First-principles data

[r2SCAN+rVV10] Ca2AuN [Cmcm]: shear modulus = 36 GPa, Young's modulus = 92 GPa
[r²SCAN] cubic ReTeSe [F-43m]: bulk modulus = 81 GPa
[r²SCAN] BaTh2P2 [I4/mmm]: net magnetic moment = 0.00 μB per atom
[HSE] NaSrCu2F7 [C2/c]: calculated band gap = 4.45 eV
[GGA-PBE] ScCuSb [P63mc]: formation energy = -0.53 eV per atom
[r2SCAN+rVV10] cubic CrAsS [P2_13]: calculated band gap = 1.41 eV
[r²SCAN] monoclinic K2B2S3O13 [C2]: net magnetic moment = 0.00 μB per atom
[HSE] cubic Cs2YAlF6 [Fm-3m]: calculated band gap = 4.31 eV
[r²SCAN] ZrTiBe4 [F-43m]: shear modulus = 97 GPa, Young's modulus = 227 GPa
[r²SCAN] rhombohedral lanthanum aluminate: net magnetic moment = 0.00 μB per atom
[r2SCAN+D4] S8O [P21]: density = 2.06 g/cm³, energy above competing phases = 56 meV/atom [expt.: S8O (Pca21): density 2.13 g/cm³]
[GGA-PBE] orthorhombic MoFeP [Pnma]: density = 8.34 g/cm³, energy above competing phases = -138 meV/atom, cohesive energy = 5.51 eV/atom, states at Fermi level = 0.93 per eV per atom